First-principles data

Crystal	Symmetry	Case	Theory	Remark	Formation energy [eV]
Nb6O	C2/m, #12	neutral vacant O site (Va(O)), 28-atom simulation cell, Nb-rich chemical potentials	PET-OMat-S (machine-learned potential)	-	0.2
In2AlP3	C222	neutral Al interstitial, 24-atom cell, from the pure elements	optB88-vdW	doubtful: it includes the strain energy of another functional's geometry	3.7